compound	case	method	remark	gain in potential energy (at 0.8 fs) [eV]	gain in potential energy (at 6.2 fs) [eV]	gain in potential energy (at 11.6 fs) [eV]	gain in potential energy (at 17 fs) [eV]	gain in potential energy (at 22.4 fs) [eV]	gain in potential energy (at 27.9 fs) [eV]
F-terminated Si(100)-(2×1) (one F per dimer atom)	one impact of a neutral 25 eV Cl atom, incident along the normal, on a line that passes 1.31 Å from Si 2.5 Å below the top and 0.63 Å from Si 3.9 Å below the top, slab at 0 K, depths below the host's highest atom, negative above it	r²SCAN molecular dynamics	one trajectory, not a mean	-0.12	-0.07	0.12	0.36	0.35	-0.38